DFT results

At the r²SCAN+rVV10 level, initially bare Al(111), after adsorbing 1.2 Br per nm² (0.83 nm² cell) (remark: this method missed its lab check on level shifts) shows a work function of 4.81 eV and a change in work function from the unmodified surface of 0.62 eV.

According to r²SCAN+rVV10, Cl-adsorbed Pd(110) (θ = 1.2 Cl/nm², initially adsorbate-free surface) (A = 0.86 nm² per surface cell) (remark: its electronic state is in doubt; r2SCAN+rVV10's magnetism here may be an artefact; this method missed its lab check on level shifts) has a work function of 5.14 eV and a change in work function from the unmodified surface of 0.39 eV.

At the rev-vdW-DF2 level, Rh(211) slab with a CH3O adsorbate layer (lateral cell area: 1.07 nm²) shows a work function (0.9 per nm²) of 4.91 eV, a mean Bader charge per adsorbate (0.9 per nm²) of -0.40 e, a work function (3.7 per nm²) of 4.35 eV, a mean Bader charge per adsorbate (3.7 per nm²) of -0.41 e, a work function (5.6 per nm²) of 3.94 eV and a mean Bader charge per adsorbate (5.6 per nm²) of -0.42 e.

According to DFT-r2SCAN, a suspended (111)-oriented film, 2.45 nm in thickness, of cobalt disilicide [Fm-3m] (slab of 24 atomic layers cleaved to leave Si 0.77 Å above the underlying Co plane on each face) (remark: this method missed its lab check on elements' work functions) has a work function of 5.24 eV.

At the r²SCAN+rVV10 level, an inhibitor layer of C6H6 (bound by C6H6 → C6H6*) on pristine Ru(0001) (1.57 nm² surface unit cell, packing density 0.6 molecules/nm²) shows a work function of 4.46 eV.

According to rev-vdW-DF2//r²SCAN+rVV10, initially clean NiSi(010) (Pnma setting, b the shortest axis) after adsorption of 7.1 Br/nm² (A = 1.13 nm² per surface cell) (remark: a rebuilt layer, which a real surface needn't reach; the starting surface has a lower form) has a work function of 5.17 eV and a change in work function from the unmodified surface of 0.30 eV.

According to RPBE on rescaled r²SCAN geometries, an unsupported nanowire of diameter 0.87 nm with its axis along [100], made of gold [Fm-3m] (14-atom repeat unit) (remark: this method missed its lab check on elements' work functions; partly reconstructed from the ideal cut) has a work function of 5.10 eV.

According to r²SCAN+rVV10, coherently strained Ru on TiN(111) with a full O monolayer where the next N layer would sit (film thickness of 2 monolayers) (remark: an idealized termination) has a work function of 4.52 eV, a shortest distance from the first layer to substrate O of 2.09 Å, a Bader charge per atom of the first layer of 0.28 e, a magnitude of the top layer's Hirshfeld spin moment per atom of 0.00 μB and a top layer's d-band centre relative to the Fermi level of -1.53 eV.

At the PBEsol on rescaled r²SCAN geometries level, a free-standing 0.4 nm thick (111) film of ZrN [Fm-3m] (3 atomic layers, both faces Zr-terminated) (remark: this method missed its lab check on elements' work functions) shows a work function of 4.45 eV.

According to rev-vdW-DF2, an adlayer of SiF on Si-terminated HfSi(210) (axes b < c < a) (1.07 nm² cell) has a work function (11.2 per nm²) of 6.59 eV, a mean Bader charge per adsorbate (11.2 per nm²) of -0.23 e, a work function (12.2 per nm²) of 6.59 eV, a mean Bader charge per adsorbate (12.2 per nm²) of -0.21 e, a work function (13.1 per nm²) of 6.66 eV and a mean Bader charge per adsorbate (13.1 per nm²) of -0.20 e.

According to rev-vdW-DF2, an adlayer of Cp on Si-terminated C54-TiSi2(111) (lateral cell area: 1.82 nm²) (remark: a forced packing, past saturation) has a work function (6.6 per nm²) of 4.02 eV and a mean Bader charge per adsorbate (6.6 per nm²) of -0.62 e.

At the rev-vdW-DF2 level, an adlayer of PF3 on Pt(111) (1.29 nm² cell) shows a work function (5.4 per nm²) of 5.52 eV and a mean Bader charge per adsorbate (5.4 per nm²) of 0.22 e.

According to rev-vdW-DF2, an adlayer of acac on Al-terminated RuAl(100) (1.07 nm² cell, acac: acetylacetonate) has a work function (0.9 per nm²) of 3.94 eV, a mean Bader charge per adsorbate (0.9 per nm²) of -2.34 e, a work function (2.8 per nm²) of 3.03 eV, a mean Bader charge per adsorbate (2.8 per nm²) of -1.47 e, a work function (3.7 per nm²) of 2.61 eV and a mean Bader charge per adsorbate (3.7 per nm²) of -1.49 e.

At the r²SCAN+rVV10 level, a fully strained (unrelaxed in-plane) epitaxial Cu layer on Pd(110) (film thickness of 2 monolayers) (remark: the program warned about an electronic state; the slab's magnetism may be an artefact) shows a work function of 4.26 eV, a shortest distance from the first layer to substrate Pd of 2.69 Å, a Bader charge per atom of the first layer of 0.13 e, a magnitude of the top layer's Hirshfeld spin moment per atom of 0.01 μB and a top layer's d-band centre relative to the Fermi level of -2.00 eV.

At the rev-vdW-DF2 level, an adlayer of atomic Si on Ni(111) (0.85 nm² cell) shows a work function (1.2 per nm²) of 5.20 eV, a mean Bader charge per adsorbate (1.2 per nm²) of 0.53 e, a work function (11.8 per nm²) of 4.88 eV, a mean Bader charge per adsorbate (11.8 per nm²) of 0.22 e, a work function (13.0 per nm²) of 4.89 eV and a mean Bader charge per adsorbate (13.0 per nm²) of 0.23 e.

According to r²SCAN+rVV10, Co adatom on a free-standing graphene monolayer with one missing C atom (landing site, 71 atoms in the sheet supercell) has a work function (on the atom's side) of 4.07 eV.